crystal	space group	system	functional	mean transverse strain [%]
Ge2SeTe	P3m1	ε_[11-20] = +0.75%, uniaxial	DFT-PBEsol	-0.239
alpha-NaOH	Cmcm	ε_[010] = -1.5%, uniaxial	DFT-PBE	0.100